{"formula": "N-Nb₂O₅", "xc": "DD-RSH-CAM with spin-orbit coupling", "calculated DD-RSH-CAM Eg(min. direct) − Eg(fundamental) [eV]": 0.49}
{"formula": "ThCu₂RaS₄", "sg": "P2₁", "xc": "r²SCAN", "mass density [g cm⁻³]": 6.33, "E_compound − E_competing phases [meV atom⁻¹]": 91, "E_coh [eV per atom]": 4.86}